GaLaSrO4 in P2_12_12_1 by HSE06 -> computed band gap 5.42 eV
BaAl2Sb2O7 in R32 by G0W0 from r2SCAN, before the exciton -> computed band gap by G0W0, before the exciton 5.70 eV
SnS3 in P2_1/m by optB86b-vdW -> volume 24.1 Å³/atom
Ti10O13 in C2/m by r2SCAN -> volume 10.0 Å³/atom